Relaxed structures from a DFT study of InAlP2 (P-4m2) with Si on 6.25% of the Al sites (6.8×10²⁰ cm⁻³); ordered alloy, periodic array of neutral dopants, at the undoped r2SCAN lattice

They can include metastable forms, forms that only their symmetry keeps from distorting, and reference structures, such as a clean host or a free molecule. Many lattices were held, and may come from another functional.

A doped cell (15 Al, 16 In, 32 P and 1 Si atoms), relaxed in r2SCAN on the undoped crystal's lattice:
64
Lattice="0 0 -11.3876 8.0328 8.0328 5.6938 8.0328 -8.0328 -5.6938" pbc="T T T"
P 8.104 -6.021 -15.486
Al 6.034 -6.021 -14.213
Si 10.041 -6.021 -14.232
P 10.041 -4.082 -12.98
P 6.018 -4.006 -12.944
In 8.02 -8.012 -11.393
In 8.019 -4.031 -11.393
In 0.017 -0.01 -11.377
In 3.997 -0.01 -11.377
P 8.032 -6.022 -9.828
P 4.023 -2.01 -9.825
P 8.041 -2.015 -9.847
P 12.041 -2.014 -9.847
P 3.945 2.012 -9.792
P 8.016 2.012 -9.832
P 12.066 2.012 -9.832
Al 2.008 -1.996 -8.556
Al 6.025 -6.02 -8.532
Al 10.041 -6.021 -8.539
Al 6.038 -2.018 -8.538
Al 10.041 -2.005 -8.545
Al 14.044 -2.018 -8.538
Al 6.015 2.011 -8.519
Al 10.041 2.013 -8.546
P 6.03 -0.004 -7.25
P 10.04 0.003 -7.252
P 14.052 -0.003 -7.251
P 2.008 0.073 -7.286
P 6.031 4.027 -7.25
P 10.041 4.022 -7.251
P 6.036 -4.02 -7.229
P 10.041 -4.012 -7.248
In 4.016 -4.013 -5.692
In 8.051 -3.999 -5.682
In 12.031 -3.999 -5.682
In 4.028 0.022 -5.7
In 8.039 0.009 -5.691
In 12.042 0.01 -5.692
In 4.029 4.003 -5.7
In 8.039 4.014 -5.69
In 12.043 4.014 -5.69
P 4.008 -1.994 -4.153
P 8.026 -1.998 -4.131
P 12.056 -1.997 -4.132
P 4.016 2.012 -4.135
P 8.032 2.011 -4.132
P 12.05 2.011 -4.132
P 8.026 6.023 -4.131
Al 2.008 -2.004 -2.851
Al 10.041 -2.013 -2.861
Al 6.011 -1.991 -2.844
Al 14.071 -1.991 -2.844
Al 6.024 2.013 -2.838
Al 10.041 2.012 -2.838
P 2.007 0.003 -1.555
P 10.041 4.035 -1.551
P 6.012 0.012 -1.536
P 10.041 -0.012 -1.55
P 14.068 0.012 -1.537
P 6.013 4.013 -1.536
In 8.032 0.004 0.002
In 12.049 0.006 0.002
In 8.033 4.019 0.002
P 8.041 6.039 1.541
